Computed values

Compound  Space group  Functional  Result
Hf4Ru5Li  P4/mmm, No. 123  DFT-PBEsol  enthalpy of formation -0.5 eV per atom
Ni2Cu  Immm  hybrid DFT (HSE06)  magnetic moment 0.6 Bohr magnetons per atom
LiAlS2  R3m, No. 160  DFT-PBEsol  elastic stiffness constant C13 20.03 GPa; elastic stiffness constant C33 130.7 GPa; elastic stiffness constant C44 0.97 GPa; median energy of optical excitations 6.559 eV; Poisson's ratio from the Hill-averaged bulk and shear moduli 0.381
SrGa2P2  P6_3/mmc, No. 194  PET-OMAD-S+D3(BJ) (machine-learned potential)  elastic stiffness constant C44 51.91 GPa; Poisson's ratio from the Hill-averaged bulk and shear moduli 0.213; polycrystalline longitudinal elastic wave velocity vl 5.503 km s⁻¹; S-wave velocity of the polycrystalline material 3.321 km s⁻¹; θD from elastic constants 395.9 K
BaPb2Nb2O8  R3m, No. 160  hybrid DFT (HSE06)  mean atomic volume 17 Å^3/atom
In4AlAs4Sb  Imm2  GAM  enthalpy of formation 0.0 eV per atom
antiperovskite Lu3AlC  Pm-3m  DFT (r2SCAN)  mean atomic volume 21 Å^3/atom
PdPtBi2O8  P2/m, No. 10  DFT-PBEsol  density of states N(E) averaged over approximately EF ± 0.4 eV 0.396 states/eV per atom